Formula	Case	Method	Remark	(+2/+1) charge transition level above the a-InGaZnO4 VBM [eV]	(+1/0) charge transition level above the a-InGaZnO4 VBM [eV]
an O vacancy with 2 N in place of 2 O beside it near the interface of amorphous SiO2 on amorphous InGaZnO4 (model 2)	1.3 Å into the amorphous InGaZnO4 from interface 2	r2SCAN meta-GGA	one site in one model; a metastable level in HSE06; the glass itself may hold the carrier; the same calculation in HSE06 missed its lab check	0.89	0.69